amorphous InGaZnO4 with a low mass density of 4.75 g cm⁻³, H atom (neighbours In at 1.71 Å (which has 3 O); nearest O at 2.88 and 3.12 Å) at an O vacancy holding two H (charge +2; as one H on metal and a hydroxyl; the missing O was bonded to 2 In and 1 Zn; nearest metals In at 2.0 Å, Zn at 2.5 Å, Zn at 2.8 Å, Zn at 3.7 Å and Ga at 4.0 Å) / HSE06 on r2SCAN geometries (remark: such values missed their lab check, which had only other elements; a learned potential made the glass; includes a lasting rearrangement of the glass) / quadrupole coupling C_Q of ²H: 0.062 MHz / field-gradient asymmetry η: 0.02